Computed values

[DD-PBE0 on HSE06 geometries] α-alumina in R-3c, Ge_Al–Zr_Al, charge +1, spin 1/2, about C3 symmetry, nucleus: Al with 6 O at 1.82 to 2.06 Å, 2.92 Å from the atom with the most spin, mean of 3 alike (remark: this charge is never the stable one): quadrupole coupling eQVzz/h of ²⁷Al = -3.88 MHz, net spin on the atom (in its Voronoi cell) = -0.001 electrons
[r2SCAN on HSE06 geometries] wurtzite AlN in P63mc, Mg on Al's site next to a vacancy of Al, charge -1, spin 3/2, about Cs symmetry, nucleus: Al with 4 N at 1.86 to 1.89 Å, 5.01 Å from the atom with the most spin, mean of 2 alike: quadrupole coupling eQVzz/h of ²⁷Al = -2.85 MHz, net spin on the atom (in its Voronoi cell) = -0.002 electrons